First-principles data

At the detailed balance with unit sticking on optB88-vdW//rev-vdW-DF2 level, SiHF3 adsorbed on Ru(0001) (remark: the same calculation in rev-vdW-DF2 missed its lab check on binding energies) shows a log10(k_des/s⁻¹) at 200 °C of 12.5, a log10(k_des/s⁻¹) at 300 °C of 12.8 and a log10(k_des/s⁻¹) at 400 °C of 13.0.
At the r²SCAN+rVV10//rev-vdW-DF2 level, the reaction Co(Cp)* → Co* + (Cp)* on Co/Si-terminated CoSi2(110) (remark: the same calculation in rev-vdW-DF2 missed its lab check) shows a forward barrier Ea,fwd, referenced to the adsorbed reactant of 0.43 eV.
According to ωB97M-V without VV10//ωB97X-D3(BJ), gaseous Mg(SMe)2 (name: bis(methanethiolato)magnesium) has a dipole moment of 1.48 D.
According to r²SCAN ΔSCF, Al on Si's site in Si2N2O [Cmc21] (charge -1, atom: N with 2 Si at 1.68 Å and 1 Al at 1.83 Å, 1.8 Å from the defect) (remark: such values missed their lab check) has a N 1s core-level shift (CLS) referenced to the ideal bulk crystal of -1.59 eV, an initial-state term of ΔEB(N 1s) (defective minus perfect crystal) of -1.59 eV and a final-state relaxation contribution to the N 1s BE shift from the perfect-lattice value of 0.00 eV.
At the rev-vdW-DF2//r²SCAN+rVV10 level, an inhibitor layer of 2,2,6,6-tetramethyl-3,5-heptanedione (enol) (bound by Hthd + OH* → C11H19O2* + H2O) on OH-terminated amorphous SiO2 (4.1 OH nm⁻²) (1.45 nm² surface unit cell) (remark: r2SCAN+rVV10 missed its lab check on layers' densities and losses; one patch of a glass that a learned potential made; the slab has a lower form) shows a reaction energy per additional molecule on increasing the coverage from 0 to 0.7 nm⁻² of -0.20 eV.
According to harmonic transition-state theory on rev-vdW-DF2, the elementary step MoOCl2* + * → MoOCl* + Cl* on tetragonal MoSi2(112) with Si termination (remark: this method missed its lab check on barriers) has a log10(k1/s⁻¹), forward step, T = 200 °C of 11.3, a log10(k1/s⁻¹), forward step, T = 300 °C of 11.5, a log10(k1/s⁻¹), forward step, T = 400 °C of 11.7 and a log10 of the backward rate constant in site⁻¹ s⁻¹ at 300 °C and unit coverages of 4.5.
At the r²SCAN+rVV10 level, Ce-alloyed polar Pca2₁ ZrO2 with Ce on 6.25% of cation sites ((111) film with εxx = εyy = 0% in the film plane, one quasirandom Zr30Ce2O64 supercell, monodomain, index 1 for the long axis, index 3 for the polarization direction relative to fluorite) (remark: not checked against measurements) shows a piezoelectric coefficient e33 of -1.72 C/m2, a piezoelectric coefficient e31 of -1.63 C/m2, a piezoelectric coefficient e32 of -1.90 C/m2, a piezoelectric coefficient e15 of -0.21 C/m2 and a piezoelectric coefficient e24 of 0.74 C/m2.
At the RPBE-D3//r²SCAN+rVV10 level, O3 on hydroxylated monoclinic HfO2(-111) with 2.3 terminal and 2.3 bridging OH per nm² (non-dissociative adsorption, θ = 0.76 nm⁻²) (remark: not checked against measurements) shows a binding energy to the surface (negative if bound) of -0.48 eV.
According to rev-vdW-DF2, Mo(C6H6)2 on the (110) surface of molybdenum precovered with 4.6 hydrogen atoms per nm² (1.75 nm² surface supercell) has a shortest C–Mo bond length between adsorbate and surface of 2.27 Å, a length of the longest Mo-C bond within the adsorbed species of 2.50 Å and a r_max(C–C), adsorbate-internal bonds of 1.49 Å.
At the r²SCAN+rVV10 level, In-substituted polar orthorhombic ZrO2 with In on 6.25% of cation sites and 1.56% of the O sites vacant to compensate it ((001) film, equibiaxial strain -2%, one SQS realization, cell contents Zr30In2O63) shows an average Bader charge per In atom of 2.01 e, an average Bader charge per Zr atom of 2.68 e and an average Bader charge per O atom of -1.34 e.
According to transition-state theory on HSE06-D3(BJ)//r²SCAN+rVV10, the reaction Si2H6(g) → SiH3* + SiH3* (dissociative adsorption) at two bonded surface atoms (bare Ge and bare Ge) on otherwise H-passivated Si(110) surface (surface cell area 1.25 nm²) (remark: r2SCAN+rVV10 missed its lab check on barriers) has a log10 k (s⁻¹) for barrier crossing from the adsorbed state, 800 °C of 8.2 and a log10 k (s⁻¹) for barrier crossing from the adsorbed state, 1000 °C of 8.8.
At the ωB97M-V/SMD//B3LYP-D4 level, Si nitride Si-N bond cleavage by H2PO4⁻ (Si(NH2)3-NH2 cluster, aqueous phase) (3 additional explicit water molecules, 1 M etchant, associative pathway, not the lowest path found) (remark: this method missed its lab check; ωB97M-V's Si-N barriers are far below those from measured etch rates) shows an effective activation Gibbs energy at 25 °C (maximum rise above the lowest preceding minimum, reactants included) of 31.1 kJ/mol.
According to LAK + defect scattering theory, zinc at the aluminum position (ZnAl) in NiAl [Pm-3m] (remark: not checked against measurements) has a residual resistivity per atomic percent in the dilute limit of 0.439 μΩ cm per at.%.
At the r²SCAN on r²SCAN+rVV10 geometries level, an N atom (bonded to 2 C and Ti, and to Si of the surface; one of 2 alike) of intact adsorbed Ti(NMe2)4 on clean Si(100)-p(2×2) surface with asymmetric dimers (adsorption density 0.85 nm⁻²) (remark: partly dissociated, with a bond stretched by over 18%) shows a Q_Bader of N (ground state) of -1.49 e, a q_Bader(N) with the core hole (hole charge included) of -1.34 e and an increase in the adsorbate's Bader electron population with the core hole (an overestimate of the charge transfer) of 0.24.
According to r²SCAN + transition-state theory with r²SCAN vibrations, Al3Ti [I4/mmm] (0.2 at.% excess Al, D022 structure) (remark: this method missed its lab check on diffusion in compounds) has an activation energy for net-transport (non-tracer) diffusion of Al in the basal plane at 300 °C of 3.07 eV, a log10 of the mass-transport (not tracer) diffusion coefficient of Al in cm²/s at 100 °C in the basal plane of -43.1, a log10 of the mass-transport (not tracer) diffusion coefficient of Al in cm²/s at 300 °C in the basal plane of -28.7, a log10 of the mass-transport (not tracer) diffusion coefficient of Al in cm²/s at 400 °C in the basal plane of -24.6, a D0 of Al for net transport (not tracer), ⟂ c of 0.02 cm²/s and an activation volume for net-transport (non-tracer) diffusion of Al in the basal plane of 0.58 atomic volumes.
At the optB88-vdW//rev-vdW-DF2 level, adsorbed SiH2OC(CH3)(CHC(CH3)(O)) on Ir(111) (remark: the same calculation in rev-vdW-DF2 missed its lab check; a pose with a barely broken bond is lower; some starts fell apart, so it may be short-lived) shows a ΔE_form (ref. CH4(g), H2O(g), SiH4(g), H2(g)) of 2.31 eV.
According to LAK on r²SCAN geometries, an O atom (bonded to 4 Ga; 3.92 Å from the defect) at an O vacancy holding one H (charge +1; as H on metal; the missing O was bonded to 4 Ga; nearest metals Ga at 1.8 Å, Ga at 2.1 Å, Ga at 2.2 Å, Ga at 2.3 Å and Ga at 3.4 Å) in Ga2O3 in the amorphous phase (remark: such values missed their lab check; a learned potential made the glass; the sign means little, as η is near 1) has a ¹⁷O quadrupolar coupling constant C_Q of 1.97 MHz.
At the r²SCAN+rVV10 level, a rutile TiO2 supercell (24 formula units) containing 1 oxygen vacancy and 2 Al substituting for Ti (lowest arrangement found, stress-free, space group Amm2, the ideal rutile cell's axes a ≤ b) (remark: not checked against measurements; functionals disagree on whether it's polar; undoped rutile TiO2 comes out much too soft; includes local shifts around the defects) shows an average Ti polar off-centering along a of 0.012 Å, an average polar shift of Ti in the b direction of 0.012 Å and an average polar displacement of Ti along c of 0.000 Å.
According to detailed balance with unit sticking on r²SCAN+rVV10//rev-vdW-DF2, adsorbed [Pt(acac)2] on the (111) surface of platinum (acac: acetylacetonate) (remark: the same calculation in rev-vdW-DF2 missed its lab check on binding energies) has a log10(k_des/s⁻¹) at 200 °C of -13.3, a log10(k_des/s⁻¹) at 300 °C of -7.4 and a log10(k_des/s⁻¹) at 400 °C of -3.3.
At the LAK + Landauer transport level, Si on the Al site at the Σ3 (112)[1-10] symmetric tilt grain boundary of CsCl-type RuAl (areal solute density 1.15 atoms/nm²) (remark: the same calculation in r2SCAN missed its lab check on pure metals' clean boundaries; the solute hardly binds there; the solute's site lies off the boundary plane; may not be converged) shows an increase in resistance-area product over the clean boundary of 0.010 fΩ m², a specific resistance of 0.707 fΩ m², a 1 − T̄ (T̄ = mean electron transmission probability) of 49.1 % and a Landauer conductance per unit area of 0.6940 ×10¹⁵ S/m².
According to r²SCAN-D4//ωB97X-D3(BJ), the gas-phase ligand exchange Ti(N(CH3)2)4 + SiH2Cl2 → Ti(N(CH3)2)3Cl + SiH2ClN(CH3)2 (remark: not checked against measurements) has a ΔHr(T = 298 K) of -88.2 kJ/mol.
At the r²SCAN on r²SCAN+rVV10 geometries level, Y in place of Hf paired with a vacancy of O at the 180° domain wall on (100) in polar orthorhombic (Pca21) Hf0.5Zr0.5O2 (with the tetragonal pattern reversed and the polar layers in register, cations ordered in planes that alternate along c, charge +1, defect at (0, 0, 0) and (0.25, -0.25, -0.25) of the non-polar parent's cell, 3-fold O site, one defect per 51 Å² of wall) (remark: not checked against measurements; the defect changes its form as the wall passes; uncorrected for its images' field, which can attract the wall) shows a magnitude of ΔE between the domains on either side of the wall of 0.136 eV.
At the DFT-PBEsol level, Ni on Co's site in B20 CoSi [P213] (remark: a doubtful electronic state; not checked against measurements) shows a change in defect formation energy at -1.5% volumetric strain under hydrostatic deformation of 14 meV, a change in defect formation energy at +1.5% volumetric strain under hydrostatic deformation of -14 meV, a change in defect formation energy at -2% biaxial strain in the (001) plane of 23 meV, a change in defect formation energy at +2% biaxial strain in the (001) plane of -21 meV, a change in defect formation energy at -1% strain under uniaxial stress along [100] of 4 meV and a change in defect formation energy at +1% strain under uniaxial stress along [100] of -4 meV.
At the RPBE on r²SCAN geometries level, molybdenum at the niobium position (MoNb) in NbN [P-6m2] (chemical potentials bounded by the elemental phases or spontaneous vacancy formation, competing compounds not considered) (remark: not checked against measurements) shows a dissolution energy of Mo from bulk Mo (Nb-rich) of 1.23 eV and a dissolution energy of Mo from bulk Mo (N-rich) of -0.68 eV.
At the PBEsol ΔSCF on HSE06 geometries level, a Ga atom (bonded to 4 N at 1.93 to 1.95 Å; 2.4 Å from the defect's centre; 6.1 Å into the GaN from the interface at the Ga face (0001) of GaN) at interstitial H (charge +1; 5.4 Å into the GaN from the interface at the N face (000-1) of GaN) in a stack of pseudomorphic Al0.25Ga0.75N on GaN(0001) (remark: atoms' shifts narrowly missed their lab check; one small model of the interface; the alloy is an ordered stand-in) shows a Ga 2p core-level shift (CLS) referenced to the same atom in the defect-free cell of 0.37 eV, a ΔEB^initial(Ga 2p) vs. the same atom without the defect of 0.35 eV and a ΔEB^final(Ga 2p), screening term only, vs. the same atom without the defect of 0.02 eV.
At the CCSD(T)//ωB97X-D3(BJ) level, the vapor-phase elimination of atomic O from IrO2I to give IrOI (remark: not checked against measurements; some of this molecule's thresholds have a large triples correction; includes a large, rough spin-orbit shift; a ground state's spin is unsure) shows a BDE at 0 K of 5.31 eV.
According to rev-vdW-DF2, SiI2CH3 adsorbed on Si-terminated tetragonal WSi2(112) has a shortest bond from adsorbate Si to surface Si of 2.34 Å, a C–H bond length in the adsorbate of 1.10 Å, a C–Si bond length in the adsorbate of 1.87 Å and a Si–I bond length in the adsorbate of 2.49 Å.
At the DFT-r2SCAN level, Rh on Hf's site in HfZrO4 [Pc] (polar orthorhombic phase, Hf and Zr in alternate (001) planes, charge -1) shows a Zr Bader charge averaged over 2 atoms located 3.4 Å from the center of the defect of 2.67 e, a Q_Hf (Bader, single atom at r = 3.4 Å from the defect centre) of 2.65 e, a Q_Zr (Bader, single atom at r = 3.6 Å from the defect centre) of 2.66 e, a Q_Hf (Bader, single atom at r = 3.6 Å from the defect centre) of 2.64 e, a Q_O (Bader, single atom at r = 3.7 Å from the defect centre) of -1.32 e and a Q_Zr (Bader, single atom at r = 3.7 Å from the defect centre) of 2.68 e.
According to transition-state theory on ωB97M(2)//PBE0-D3(BJ), the gas-phase reaction S(OtBu)2 → S(OH)(OtBu) + Me2C=CH2 (remark: not checked against measurements) has a decadic logarithm of k∞ in s⁻¹ at a temperature of 200 °C of -10.5, a decadic logarithm of k∞ in s⁻¹ at a temperature of 300 °C of -6.2 and a decadic logarithm of k∞ in s⁻¹ at a temperature of 400 °C of -3.1.
According to CCSD(T)//ωB97X-D3(BJ), the appearance of H⁺ from gaseous MgH2 under electron impact (co-products: MgH + 2 e⁻) (remark: not checked against measurements) has a 0 K thermochemical threshold energy of 16.59 eV.
At the rev-vdW-DF2 on r²SCAN+rVV10 geometries level, the reaction Si-O + H2O → Si-OH + H-O of one molecule with one Si-O bond in amorphous SiOₓ with x = 1.75 (modelled as Si40O70) (at one 1.62 Å bond picked as typical, with the attacked Si bonded to 4 O, and the leaving O to 2 Si at an angle of 127° to the bond) (remark: the same calculation in r2SCAN+rVV10 missed its lab check on reaction energies; the glass is a bond-switching model) shows a product-state energy with the free molecule plus empty glass as the zero of energy (negative = more stable) of 0.64 eV.
According to transition-state theory on r²SCAN+rVV10, MoO2Cl2 adsorbed on a full inhibitor layer of hexanethiol (bound by HexSH + OH* → C6H13S* + H2O; 4.5 per nm²), less one molecule per cell, on amorphous Al2O3 with 7.2 OH per nm² (1.11 nm² cell, gas at 10 Pa) (remark: not checked against measurements; one patch of a glass that a learned potential made; the slab has a lower form; with estimated vibrations) has a log10 of the fractional coverage of physisorbed or chemisorbed intact molecules in equilibrium with the gas at 400 °C, not counting reactions of -9.2.